With r2SCAN+rVV10, we obtain for KNbO3 with the perovskite structure ((001) film at +1% biaxial strain, space group Amm2, pseudocubic axes a ≤ b) (remark: not checked against measurements; the cell is polar, so this may be a frozen ferroelectric's response) an ionic polarization from formal charges of 27.5 μC/cm².

With r2SCAN + Landauer transport, we obtain for the Σ3 (22-1)/(001)[1-10] asymmetric tilt grain boundary of CsCl-structured IrAl (remark: this method missed its lab check on pure metals' clean boundaries; may not be converged) a specific resistance of 9.60 fΩ m², a mean electron reflection probability (incident from the (22-1) grain) of 74.6 %, a mean electron reflection probability (incident from the (001) grain) of 75.9 % and a Landauer conductance per area of 0.07839 ×10¹⁵ S/m².

Calculations on a freestanding 0.68-nm-thick (112)-oriented thin film of niobium arsenide (NbAs) (I41md) (6 atomic layers, unlike faces with the top one Nb-terminated) with RPBE on rescaled r2SCAN geometries (remark: functionals differ widely on its moments) yield a largest atomic magnetic moment of 0.83 μB, a lowest atomic magnetic moment (negative if opposed to the largest) of -0.02 μB and a net sum of the atomic magnetic moments (per 12-atom cell) of 2.90 μB.

Calculations on F on O's site in amorphous In-Ga-Zn oxide (In:Ga:Zn = 2:1:2) (at an O site originally bonded to Zn at 1.93 Å, Zn at 1.93 Å, In at 2.16 Å, In at 2.22 Å, Fermi level at the conduction band minimum, against ½F2 and ½O2) with DD-PBE0 (remark: a learned potential made the glass; not checked against measurements; one site in one model) yield a formation energy (charge +1) of -0.33 eV.

With PBEsol, we obtain for t-phase Hf0.5Zr0.5O2 (P42/nmc) with 3.12% Sr (cation-site basis) and 1.56% compensating O vacancies (O-site basis) (clamped to the polar phase's (111) plane at -2% biaxial strain, in its own lowest orientation, one quasi-random Zr16Hf15SrO63 cell) (remark: not checked against measurements; the tetragonal cell is distorted, and is tetragonal only on average) a mean optical permittivity of 5.29.

Calculations on the band of the symmetric Si-H stretch of SiH3 bonded to Sn (one mode per cell) at the reacting site after the step SiH4(g) → SiH3* + H* (at the two atoms of one dimer (bare Si and bare Sn)) on clean Si(001)-(2×1) surface (2.4 nm² cell) with PBEsol (remark: not checked against measurements; the product may have lower forms) yield an infrared intensity (per cell, field normal to the surface) of 13 km/mol.

Calculations on an In atom (bonded to 6 O at 2.08 to 2.55 Å) in low-density amorphous structure of InGaZnO4 at 5.53 grams per cubic centimetre (defect-free, quenched sample 8) with HSE06 on r2SCAN geometries (remark: such values missed their lab check, which had only other elements; a learned potential made the glass) yield a quadrupole coupling C_Q of ¹¹⁵In of -201 MHz.

Calculations on an In atom (bonded to 5 O; 2.22 Å from the defect) at an O vacancy (charge +2; the missing O was bonded to 2 In and 2 Zn; nearest metals In at 2.0 Å, In at 2.2 Å, Zn at 2.7 Å, Zn at 3.2 Å and Zn at 3.7 Å) in amorphous In-Ga-Zn-O (In:Ga:Zn = 1:3:2) with LAK on r2SCAN geometries (remark: such values missed their lab check, which had only other elements; a learned potential made the glass) yield a quadrupole coupling C_Q of ¹¹⁵In of 340 MHz.

With HSE06 on r2SCAN+rVV10 geometries, we obtain for brookite TiO2 with 2 Er substituting for Ti and 1 O vacancy per 16 formula units (lowest arrangement found, stress-free, space group P1) (remark: not checked against measurements; the brookite cell's phonons weren't tested; 4f levels left out) a theoretical band gap of 4.19 eV.

With CCSD(T)//ωB97X-D3(BJ), we obtain for the gas-phase dissociative electron attachment e⁻ + As(vinyl)3 → As(vinyl)2 + C2H3⁻ (remark: not checked against measurements) a thermochemical threshold energy at 0 K of 2.24 eV.

Calculations on an isolated system of one neutral osmium atom and one neutral lead atom (lowest electronic state found, spin-unrestricted) with scalar-relativistic r2SCAN yield a net number of unpaired spins (1.8 Å apart) of 2, a net number of unpaired spins (2 Å apart) of 2 and a net number of unpaired spins (2.2 Å apart) of 2.

With r2SCAN+rVV10, we obtain for a free-standing (-111) film of 5 cation layers cut from monoclinic (P21/c) ZrO2 (1×2 cell, bare) (remark: not checked against measurements) an effective coordination number in cation layer 1 (counted from the surface, mean of both faces) of 5.8, an effective coordination number in cation layer 2 (counted from the surface, mean of both faces) of 6.8 and an effective coordination number in cation layer 3 (counted from the surface, mean of both faces) of 6.7.